HSE06 predicts that the vacancy–Si complex (VGa–SiGa) in zinc-blende gallium monoarsenide (charge 0, spin 1, about C1 symmetry, nucleus: As with 1 Si at 2.36 Å and 2 Ga at 2.46 to 2.48 Å, 3.9 Å from the atom with the most spin) (remark: the ground state is unsure; the sign means little, as η is near 1) has a quadrupole coupling eQVzz/h of ⁷⁵As of 75.4 MHz and a field-gradient asymmetry η of 0.97.